Computed values

| Compound | Space group | System | Theory | Result |
|---|---|---|---|---|
| Zn4SeS3 | P-43m | - | r2SCAN | phonon-induced slope of E$_g$(T) at 300 K without thermal expansion -0.37 meV/K; zero-point vibrational correction to the bandgap without lattice expansion -92 meV; constant-volume vibrational band-gap renormalisation at 300 K -166 meV |
| rhombohedral pyrochlore La$_3$Zn$_2$Sb$_3$O$_{14}$ | - | hole transport | r²SCAN+SOC | thermopower S with 1e+18 carriers/cm³ at 600 K 735 μV/K; thermopower S with 1e+19 carriers/cm³ at 600 K 537 μV/K; thermopower S with 1e+20 carriers/cm³ at 600 K 340 μV/K; thermopower S with 1e+21 carriers/cm³ at 600 K 153 μV/K |
| tin diselenide | No. 122 | at 600 K | r²SCAN+rVV10 | phonon frequency at which cumulative κ$_{lat}$ reaches 50% of the total 29 cm⁻¹; phonon frequency at which cumulative κ$_{lat}$ reaches 90% of the total 88 cm⁻¹ |
| MoO2(NO3)2 | P21/c | - | r²SCAN and r²SCAN+rVV10 | ε$_{inf}$ 2.94; ionic dielectric constant 1.82; real part of the refractive index 1.72; double refraction 0.142; electronic zero-frequency reflectivity R(0) 0.069; α$_{el}$ 13.6 Å³ per formula unit |